Calculated properties

At the rev-vdW-DF2 level, Bi on the Sn site in MoSnSi in P3212 (1 out of 9) (remark: doubtful: it includes the strain energy of another functional's geometry) shows a substitution energy of 1.48 eV.
At the DFT (PBEsol) level, ZrTiSi4 in Amm2 shows a lattice constant a of 3.609 Å, a lattice constant b of 3.596 Å, a lattice constant c of 14.02 Å, a density of 4.590 g/cm³, a mean distance to the nearest neighbour of 2.529 Å and a shortest distance between two atoms of 2.404 Å.